Computed values

With DD-PBE0 on HSE06 geometries, we obtain for a substitutional Rh impurity at the Hf site in monoclinic hafnium oxide (charge 0, spin 1/2, about C1 symmetry, nucleus: O with 1 Rh at 2.09 Å and 3 Hf at 2.17 to 2.27 Å, 2.09 Å from the atom with the most spin) an isotropic hyperfine interaction with the oxygen-17 nucleus of -13.4 MHz, an anisotropic ¹⁷O hyperfine coupling constant b (A∥ = a + 2b) of -8.60 MHz, a CQ(¹⁷O) of -4.09 MHz and an integrated spin magnetization in the atom's Voronoi volume of 0.048 electrons.
Calculations on C on O's site next to W on Hf's site in HfZrO4 (Pc) (polar orthorhombic phase, Hf and Zr in alternate (001) planes, charge +1, spin 1/2, on the O site with 2 Hf and 1 Zr at a mean 2.11 Å, about C1 symmetry, nucleus: O with 1 W at 2.01 Å and 2 Zr at 2.10 to 2.22 Å, 2.78 Å from the atom with the most spin) with PBEsol on HSE06 geometries (remark: this charge is never the stable one) yield an isotropic hyperfine interaction with the oxygen-17 nucleus of -5.23 MHz, an anisotropic ¹⁷O hyperfine coupling constant b (A∥ = a + 2b) of -6.12 MHz, a CQ(¹⁷O) of -3.21 MHz and an integrated spin magnetization in the atom's Voronoi volume of 0.040 electrons.
Calculations on the reaction NH2* + HCOOH → O2CH* + NH3 (surface group's replacement) on GaN(10-10) passivated with one NH2 group per top-layer Ga and one H atom per top-layer N (0.99 nm² surface cell) with r2SCAN+rVV10 (remark: the saddle covers only a later part of the step) yield a calculated band gap Eg of the thin slab with surface states at the transition-state geometry of 2.57 eV.
Calculations on 2H-WSe2 (P63/mmc) with F on 1% of the Se sites (3.2×10²⁰ cm⁻³) (bulk layered crystal, periodic array of neutral dopants, at the undoped r2SCAN+rVV10 lattice, site symmetry m, no spin-orbit coupling) with r2SCAN on r2SCAN+rVV10 geometries (remark: not checked against measurements; another form is close in energy, and other methods may prefer it) yield a change in VBM energy due to doping, with the host atom cores as reference of -0.001 eV, a band-unfolding weight of the VBM state of 99 %, a F character at the top of the valence band of 0.1 %, a valence band edge spin splitting (minority minus majority) of 0.008 eV, a change in CBM energy due to doping, with the host atom cores as reference of 0.002 eV and a fraction of spectral weight preserved at the conduction band edge of 94 %.
With transition-state theory on PBEsol with r2SCAN+rVV10's prefactor, we obtain for a single Cl adatom on clean Si(100)-p(2×2) with buckled dimers (remark: the same calculation in r2SCAN+rVV10 missed its lab check on barriers) a k_hop per path along the easiest direction (T = 25 °C) of 6.8e-08 s⁻¹, a k_hop per path along the easiest direction (T = 100 °C) of 0.00062 s⁻¹, a k_hop per path along the easiest direction (T = 250 °C) of 20 s⁻¹ and a k_hop per path along the easiest direction (T = 400 °C) of 6500 s⁻¹.
Calculations on a substitutional Au impurity at the Al site in AlSc (Pm-3m) with PBEsol on r2SCAN geometries (remark: not checked against measurements) yield a heat of solution of gold (references: bulk Au and bulk Al) of -0.42 eV.
Calculations on the 102 O atoms in amorphous multicomponent oxide with In, Ga and Zn cations in a mole ratio of 2:3:1 (melt-quench model no. 5, without defects) with r2SCAN (remark: not checked against measurements; a learned potential made the glass) yield a mean initial-state 1s binding energy of the 8 O atoms bound to 2 Ga and 1 Zn minus that of all O atoms of 0.27 eV, an initial-state O 1s core-electron binding energy (CEBE) relative to the mean of all O atoms, averaged across the 9 with bonds to 3 Ga of 0.26 eV, a mean initial-state 1s binding energy of the 10 O atoms bound to 2 In and 1 Ga minus that of all O atoms of -0.17 eV, a mean initial-state 1s binding energy of the 5 O atoms bound to 2 In and 2 Ga minus that of all O atoms of 0.10 eV, a mean O 1s core-level binding-energy shift for the 6 sites with 2 In, 1 Ga and 1 Zn nearest neighbors (initial state, relative to the mean of all O sites) of -0.10 eV and an initial-state O 1s core-electron binding energy (CEBE) relative to the mean of all O atoms, averaged across the 3 with bonds to 3 In of -0.45 eV.
With PBEsol, we obtain for the band of the rock of CH3 bonded to O (2 modes per cell) at the reacting site before the step OMe* → O* + CH3* (earlier: OMe is adsorbed alone) on bare (110)-oriented Mo (1.1 nm² supercell) (remark: not checked against measurements) an infrared band strength per cell for out-of-plane polarisation of 0.1 km/mol.
With LAK on r2SCAN geometries, we obtain for an O atom (bonded to 1 Ga and 3 Zn; 2.73 Å from the defect) at an O vacancy (charge +2; the missing O was bonded to 1 In, 1 Ga and 2 Zn; nearest metals In at 2.2 Å, Zn at 2.3 Å, Ga at 2.5 Å, Zn at 2.6 Å and In at 3.6 Å) in amorphous multicomponent oxide with In, Ga and Zn cations in a mole ratio of 3:2:1 (remark: such values missed their lab check; a learned potential made the glass; includes a lasting rearrangement of the glass) an electric quadrupole coupling constant C_Q of the O-17 nucleus of 2.72 MHz.
With RPBE, we obtain for interstitial B at the Σ11 (113)[1-10] symmetric tilt grain boundary in fluorite CoSi2 (one solute atom per 0.94 nm²) (remark: not checked against measurements; it's nearly two separate defects in one place; on the faces it's nearly two separate defects; the fracture surfaces are metastable; may depend strongly on the coverage) a Rice-Wang ΔW_sep per solute, most favorable free-surface site on either side of the fracture (< 0 embrittling) of -0.84 eV.
Calculations on one impact of a neutral 35 eV Ar atom on a-SiO2 bearing 4.1 Si–CH3 groups per nm² (polar angle 0°, aim offset 0.1 Å from the middle of the largest open gap between the top atoms, incoming line 1.83 Å from O (1.7 Å below top) and 1.53 Å from O (2.5 Å below top), 0 K substrate, depths below the host's highest atom, negative above it) with r2SCAN molecular dynamics (remark: one trajectory, not a mean; a learned potential made the glass) yield an instantaneous penetration depth of the projectile at 1 fs of -1.79 Å, an instantaneous penetration depth of the projectile at 6 fs of -1.15 Å, an instantaneous penetration depth of the projectile at 11 fs of -0.50 Å, an instantaneous penetration depth of the projectile at 16 fs of 0.15 Å, an instantaneous penetration depth of the projectile at 21.1 fs of 0.79 Å and an instantaneous penetration depth of the projectile at 26.3 fs of 1.41 Å.
Calculations on Be on Al's site next to a vacancy of N in wurtzite AlN (P63mc) (charge +2) with r2SCAN (remark: such values missed their lab check) yield an initial-state chemical shift of the nitrogen 1s binding energy for one atom 2.1 Å from the centre of the defect, referenced to the perfect lattice of 0.69 eV, an initial-state N 1s core-level binding-energy shift relative to the perfect crystal, averaged over 2 atoms 2.2 Å from the defect center of 0.66 eV, an initial-state N 1s core-level binding-energy shift relative to the perfect crystal, averaged over 2 atoms 3.3 Å from the defect center of 1.31 eV, an initial-state chemical shift of the nitrogen 1s binding energy for one atom 4.1 Å from the centre of the defect, referenced to the perfect lattice of 1.29 eV, an initial-state chemical shift of the nitrogen 1s binding energy for one atom 4.2 Å from the centre of the defect, referenced to the perfect lattice of 1.27 eV and an initial-state chemical shift of the nitrogen 1s binding energy for one atom 5.3 Å from the centre of the defect, referenced to the perfect lattice of 1.49 eV.